Within RPBE on rescaled r2SCAN geometries, a self-supporting film (orientation (110), thickness 0.44 nm) of Os<sub>2</sub>Al<sub>3</sub> (I4/mmm, #139) (2-atomic-layer film with current flowing along [1-1-1] at 300 K) (remark: not checked against measurements) is found to have a ballistic electrical conductance per unit transverse length of 2.32 G₀/nm, a Sharvin conductance per unit cross section G<sub>Sh</sub>/A of 0.404 ×10¹⁵ S/m², a ballistic conductance per unit area normalised by its bulk value of 1.35 and a (σ/τ)/(σ/τ)_bulk at equal constant τ of 1.01.
Within r2SCAN, a self-supporting film (orientation (111), thickness 1.24 nm) of titanium disilicide (TiSi<sub>2</sub>) (Fddd, #70) (axes labelled so that a is shortest and c longest, 20-layer slab, both surfaces Si-terminated, cut plane 0.28 Å above the next Si layer, 4.4 F atoms/nm² in an ordered overlayer on the upper surface, T = 300 K, transport along [1-10]) (remark: not checked against measurements) is found to have a ballistic conductance per width G/W at -0.2 eV relative to the Fermi level of 6.87 G₀/nm, a ballistic conductance per width G/W at -0.1 eV relative to the Fermi level of 6.93 G₀/nm, a ballistic conductance per width G/W at +0.1 eV relative to the Fermi level of 6.31 G₀/nm and a ballistic conductance per width G/W at +0.2 eV relative to the Fermi level of 5.83 G₀/nm.
Within RPBE on rescaled r2SCAN geometries, a free-standing 2.8 nm thick (001) film of Al3Zr (I4/mmm) (D023 structure, 19 atomic layers, both faces Al-terminated and cut 2.14 Å above the next Al/Zr layer, 300 K, current along [110]) (remark: not checked against measurements) is found to have a ballistic conductance per width G/W at -0.2 eV relative to the Fermi level of 14.6 G₀/nm, a ballistic conductance per width G/W at -0.1 eV relative to the Fermi level of 15.6 G₀/nm, a ballistic conductance per width G/W at +0.1 eV relative to the Fermi level of 17.4 G₀/nm and a ballistic conductance per width G/W at +0.2 eV relative to the Fermi level of 18.4 G₀/nm.
Within PBEsol on rescaled r2SCAN geometries, a self-supporting film (orientation (100), thickness 0.72 nm) of triniobium aluminide (Nb<sub>3</sub>Al) (Pm-3n, #223) (5 atomic layers thick, two Al/Nb-terminated surfaces, T = 300 K, current parallel to the more resistive in-plane <100> axis) (remark: not checked against measurements; functionals differ widely on its moments) is found to have a ballistic conductance per width G/W at -0.2 eV relative to the Fermi level of 6.15 G₀/nm, a ballistic conductance per width G/W at -0.1 eV relative to the Fermi level of 6.40 G₀/nm, a ballistic conductance per width G/W at +0.1 eV relative to the Fermi level of 3.54 G₀/nm and a ballistic conductance per width G/W at +0.2 eV relative to the Fermi level of 4.23 G₀/nm.
A self-supporting film (orientation (111), thickness 1.04 nm) of purple plague (AuAl<sub>2</sub>) (Fm-3m, #225) (slab of 9 atomic planes cleaved to leave Al 0.87 Å above the underlying Au plane on each face, conduction along [1-21] at 300 K) was studied in RPBE on rescaled r2SCAN geometries (remark: not checked against measurements), where its ballistic conductance per width G/W at -0.2 eV relative to the Fermi level equals 9.99 G₀/nm, its ballistic conductance per width G/W at -0.1 eV relative to the Fermi level equals 9.21 G₀/nm, its ballistic conductance per width G/W at +0.1 eV relative to the Fermi level equals 9.34 G₀/nm and its ballistic conductance per width G/W at +0.2 eV relative to the Fermi level equals 7.85 G₀/nm.
A self-supporting film (orientation (10-10), thickness 2.98 nm) of cobalt (Co) (P6<sub>3</sub>/mmc, #194) (28 atomic layers thick, both Co surface layers 0.71 Å above the subsurface layer as cut, current in the [0001] direction at 300 K) was studied in RPBE on rescaled PBEsol geometries (remark: not checked against measurements; a lower magnetic state may have been missed), where its ballistic electrical conductance per unit transverse length equals 41.4 G₀/nm, its Sharvin conductance per unit cross section G<sub>Sh</sub>/A equals 1.05 ×10¹⁵ S/m², its ballistic conductance per unit area normalised by its bulk value equals 0.787, its (σ/τ)/(σ/τ)_bulk at equal constant τ equals 0.681 and its G↑/(G↑ + G↓) in the ballistic limit (↑ = majority spin) equals 33 %.
Within r2SCAN, a self-supporting film (orientation (111), thickness 3.02 nm) of ScAl (Pm-3m, #221) (31 atomic layers, Al-terminated on both sides, T = 300 K, transport along [1-21]) (remark: not checked against measurements) is found to have a ballistic electrical conductance per unit transverse length of 9.30 G₀/nm, a Sharvin conductance per unit cross section G<sub>Sh</sub>/A of 0.239 ×10¹⁵ S/m², a ballistic conductance per unit area normalised by its bulk value of 0.624 and a (σ/τ)/(σ/τ)_bulk at equal constant τ of 0.430.
A self-supporting film (orientation (110), thickness 3.95 nm) of iridium (Ir) (Fm-3m, #225) (29-atomic-layer film with current flowing along [001] at 300 K) was studied in PBEsol on rescaled r2SCAN geometries (remark: not checked against measurements; a lower magnetic state may have been missed), where its ballistic conductance per width G/W at -0.2 eV relative to the Fermi level equals 62.7 G₀/nm, its ballistic conductance per width G/W at -0.1 eV relative to the Fermi level equals 66.4 G₀/nm, its ballistic conductance per width G/W at +0.1 eV relative to the Fermi level equals 70.3 G₀/nm and its ballistic conductance per width G/W at +0.2 eV relative to the Fermi level equals 72.4 G₀/nm.
A self-supporting film (orientation (0001), thickness 3.03 nm) of tantalum nitride (TaN) (P-6m2, #187) (21 atomic layers, Ta-terminated on both sides, T = 300 K, transport along [1-100]) was studied in PBEsol + non-self-consistent spin-orbit coupling on rescaled r2SCAN geometries (remark: not checked against measurements; functionals differ widely on its moments), where its ballistic electrical conductance per unit transverse length equals 8.58 G₀/nm, its Sharvin conductance per unit cross section G<sub>Sh</sub>/A equals 0.220 ×10¹⁵ S/m², its ballistic conductance per unit area normalised by its bulk value equals 11.6 and its (σ/τ)/(σ/τ)_bulk at equal constant τ equals 11.3.
Within RPBE on rescaled r2SCAN geometries, a self-supporting film (orientation (10-10), thickness 1.17 nm) of Pt<sub>2</sub>Al<sub>3</sub> (P-3m1, #164) (10 atomic layers, Al-terminated on both sides, T = 300 K, transport along [1-210]) (remark: not checked against measurements) is found to have a ballistic conductance per width G/W at -0.2 eV relative to the Fermi level of 6.15 G₀/nm, a ballistic conductance per width G/W at -0.1 eV relative to the Fermi level of 5.65 G₀/nm, a ballistic conductance per width G/W at +0.1 eV relative to the Fermi level of 5.00 G₀/nm and a ballistic conductance per width G/W at +0.2 eV relative to the Fermi level of 6.35 G₀/nm.
Within PBEsol on rescaled r2SCAN geometries, a self-supporting film (orientation (110), thickness 1.12 nm) of trimolybdenum silicide (Mo<sub>3</sub>Si) (Pm-3n, #223) (13 atomic layers, Si-terminated on both sides, T = 300 K, transport along [1-10]) (remark: not checked against measurements) is found to have a ballistic conductance per width G/W at -0.2 eV relative to the Fermi level of 5.89 G₀/nm, a ballistic conductance per width G/W at -0.1 eV relative to the Fermi level of 6.06 G₀/nm, a ballistic conductance per width G/W at +0.1 eV relative to the Fermi level of 6.45 G₀/nm and a ballistic conductance per width G/W at +0.2 eV relative to the Fermi level of 7.10 G₀/nm.
A self-supporting film (orientation (001), thickness 1.14 nm) of tantalum phosphide (TaP) (I4<sub>1</sub>md, #109) (8 atomic layers thick, inequivalent surfaces, Ta-terminated top covered by an ordered hydrogen overlayer at 9 atoms nm⁻², T = 300 K, current ∥ the less conductive in-plane ⟨100⟩ axis) was studied in PBEsol on rescaled r2SCAN geometries (remark: not checked against measurements), where its ballistic conductance per width G/W at -0.2 eV relative to the Fermi level equals 5.21 G₀/nm, its ballistic conductance per width G/W at -0.1 eV relative to the Fermi level equals 5.02 G₀/nm, its ballistic conductance per width G/W at +0.1 eV relative to the Fermi level equals 4.01 G₀/nm and its ballistic conductance per width G/W at +0.2 eV relative to the Fermi level equals 2.70 G₀/nm.
A self-supporting film (orientation (0001), thickness 3.02 nm) of molybdenum phosphide (MoP) (P-6m2, #187) (19-atomic-layer slab, Mo termination on both surfaces, ordered F overlayer adsorbed on the upper one at a coverage of 5.5 atoms/nm², 300 K, current ∥ [1-100]) was studied in r2SCAN (remark: not checked against measurements), where its ballistic conductance per width G/W at -0.2 eV relative to the Fermi level equals 21.9 G₀/nm, its ballistic conductance per width G/W at -0.1 eV relative to the Fermi level equals 22.4 G₀/nm, its ballistic conductance per width G/W at +0.1 eV relative to the Fermi level equals 20.8 G₀/nm and its ballistic conductance per width G/W at +0.2 eV relative to the Fermi level equals 20.5 G₀/nm.
A self-supporting film (orientation (010), thickness 1.17 nm) of nickel monosilicide (NiSi) (Pnma, #62) (7 atomic planes, ordered array of 3.5 Cl adatoms per nm² on the upper surface, at 300 K, current flow in the [001] direction) was studied in RPBE on rescaled r2SCAN geometries (remark: not checked against measurements), where its ballistic electrical conductance per unit transverse length equals 6.11 G₀/nm, its Sharvin conductance per unit cross section G<sub>Sh</sub>/A equals 0.399 ×10¹⁵ S/m², its ballistic conductance per unit area normalised by its bulk value equals 0.814, its (σ/τ)/(σ/τ)_bulk at equal constant τ equals 0.513 and its ballistic conductance normalised by that of the bare film for the same transport direction equals 0.897.
A self-supporting film (orientation (112), thickness 1.41 nm) of Al<sub>3</sub>Hf (I4/mmm, #139) (D0₂₂ structure, 6 atomic layers, 300 K, current along [11-1]) was studied in PBEsol on rescaled r2SCAN geometries (remark: not checked against measurements), where its ballistic conductance per width G/W at -0.2 eV relative to the Fermi level equals 6.91 G₀/nm, its ballistic conductance per width G/W at -0.1 eV relative to the Fermi level equals 6.60 G₀/nm, its ballistic conductance per width G/W at +0.1 eV relative to the Fermi level equals 7.18 G₀/nm and its ballistic conductance per width G/W at +0.2 eV relative to the Fermi level equals 6.29 G₀/nm.
A self-supporting film (orientation (101), thickness 0.66 nm) of Ru<sub>2</sub>Al<sub>3</sub> (I4/mmm, #139) (11 atomic planes thick, aluminum outermost on each side, initially 0.58 Å from the aluminum plane beneath, conduction along [010] at 300 K) was studied in PBEsol + non-self-consistent spin-orbit coupling on rescaled r2SCAN geometries (remark: not checked against measurements), where its ballistic electrical conductance per unit transverse length equals 4.58 G₀/nm, its Sharvin conductance per unit cross section G<sub>Sh</sub>/A equals 0.538 ×10¹⁵ S/m², its ballistic conductance per unit area normalised by its bulk value equals 1.09 and its (σ/τ)/(σ/τ)_bulk at equal constant τ equals 0.734.
A self-supporting film (orientation (100), thickness 1.06 nm) of titanium nitride (TiN) (Fm-3m, #225) (5 atomic planes, ordered array of 5.6 F adatoms per nm² on the upper surface, at 300 K, current flow in the [011] direction) was studied in PBEsol on rescaled r2SCAN geometries (remark: not checked against measurements), where its ballistic electrical conductance per unit transverse length equals 15.5 G₀/nm, its Sharvin conductance per unit cross section G<sub>Sh</sub>/A equals 1.14 ×10¹⁵ S/m², its ballistic conductance per unit area normalised by its bulk value equals 0.898, its (σ/τ)/(σ/τ)_bulk at equal constant τ equals 0.780 and its ballistic conductance normalised by that of the bare film for the same transport direction equals 0.876.
A self-supporting film (orientation (100), thickness 0.67 nm) of niobium phosphide (NbP) (I4<sub>1</sub>md, #109) (4 atomic planes, ordered array of 2.6 O adatoms per nm² on the upper surface, at 300 K, current flow in the [010] direction) was studied in PBEsol + non-self-consistent spin-orbit coupling on rescaled r2SCAN geometries (remark: not checked against measurements; functionals differ widely on its moments), where its ballistic electrical conductance per unit transverse length equals 2.50 G₀/nm, its Sharvin conductance per unit cross section G<sub>Sh</sub>/A equals 0.291 ×10¹⁵ S/m², its ballistic conductance per unit area normalised by its bulk value equals 5.00, its (σ/τ)/(σ/τ)_bulk at equal constant τ equals 2.69 and its ballistic conductance normalised by that of the bare film for the same transport direction equals 0.614.
Within r2SCAN, a self-supporting film (orientation (110), thickness 4.01 nm) of ruthenium aluminide (RuAl) (Pm-3m, #221) (19-atomic-layer film with current flowing along [001] at 300 K) (remark: not checked against measurements; a slightly lower magnetic state may exist) is found to have a ballistic electrical conductance per unit transverse length of 62.7 G₀/nm, a Sharvin conductance per unit cross section G<sub>Sh</sub>/A of 1.21 ×10¹⁵ S/m², a ballistic conductance per unit area normalised by its bulk value of 0.957 and a (σ/τ)/(σ/τ)_bulk at equal constant τ of 0.820.
Within r2SCAN, a self-supporting film (orientation (100), thickness 0.21 nm) of dimolybdenum nitride (Mo<sub>2</sub>N) (I4<sub>1</sub>/amd, #141) (1 monolayer, 300 K, transport along [010]) (remark: not checked against measurements; magnetic here, unlike the bulk, perhaps spuriously) is found to have a ballistic conductance per width G/W at -0.2 eV relative to the Fermi level of 2.90 G₀/nm, a ballistic conductance per width G/W at -0.1 eV relative to the Fermi level of 2.99 G₀/nm, a ballistic conductance per width G/W at +0.1 eV relative to the Fermi level of 2.46 G₀/nm and a ballistic conductance per width G/W at +0.2 eV relative to the Fermi level of 1.90 G₀/nm.
A self-supporting film (orientation (10-10), thickness 1.17 nm) of ruthenium (Ru) (P6<sub>3</sub>/mmc, #194) (10-layer slab, Ru-terminated on both sides with an as-cut outer interlayer spacing of 0.78 Å, ordered F adlayer on the top surface at 8.7 atoms/nm², transport along [0001] at 300 K) was studied in PBEsol on rescaled r2SCAN geometries (remark: not checked against measurements; functionals differ widely on its moments), where its ballistic conductance per width G/W at -0.2 eV relative to the Fermi level equals 13.7 G₀/nm, its ballistic conductance per width G/W at -0.1 eV relative to the Fermi level equals 13.6 G₀/nm, its ballistic conductance per width G/W at +0.1 eV relative to the Fermi level equals 14.3 G₀/nm and its ballistic conductance per width G/W at +0.2 eV relative to the Fermi level equals 15.9 G₀/nm.
Within r2SCAN, a self-supporting film (orientation (111), thickness 0.71 nm) of silver (Ag) (Fm-3m, #225) (3 atomic planes, ordered array of 6.9 O adatoms per nm² on the upper surface, at 300 K, current flow in the [1-21] direction) (remark: not checked against measurements; magnetic here, unlike the bulk, perhaps spuriously) is found to have a ballistic conductance per width G/W at -0.2 eV relative to the Fermi level of 4.96 G₀/nm, a ballistic conductance per width G/W at -0.1 eV relative to the Fermi level of 5.34 G₀/nm, a ballistic conductance per width G/W at +0.1 eV relative to the Fermi level of 5.63 G₀/nm and a ballistic conductance per width G/W at +0.2 eV relative to the Fermi level of 5.92 G₀/nm.
Within r2SCAN, a self-supporting film (orientation (112), thickness 0.68 nm) of niobium arsenide (NbAs) (I4<sub>1</sub>md, #109) (6 atomic planes, asymmetric terminations, Nb-terminated upper surface with an ordered array of 3.2 Cl adatoms per nm², 300 K, current parallel to [11-1]) (remark: not checked against measurements; magnetic here, unlike the bulk, perhaps spuriously; functionals differ widely on its moments; very sensitive to the Fermi level) is found to have a ballistic conductance per width G/W at -0.2 eV relative to the Fermi level of 0.773 G₀/nm, a ballistic conductance per width G/W at -0.1 eV relative to the Fermi level of 0.336 G₀/nm, a ballistic conductance per width G/W at +0.1 eV relative to the Fermi level of 1.57 G₀/nm and a ballistic conductance per width G/W at +0.2 eV relative to the Fermi level of 2.46 G₀/nm.
A self-supporting film (orientation (110), thickness 0.62 nm) of osmium monosilicide (OsSi) (Pm-3m, #221) (3-atomic-layer film with current flowing along [001] at 300 K) was studied in PBEsol on rescaled r2SCAN geometries (remark: not checked against measurements), where its ballistic electrical conductance per unit transverse length equals 8.25 G₀/nm, its Sharvin conductance per unit cross section G<sub>Sh</sub>/A equals 1.03 ×10¹⁵ S/m², its ballistic conductance per unit area normalised by its bulk value equals 2.31 and its (σ/τ)/(σ/τ)_bulk at equal constant τ equals 1.07.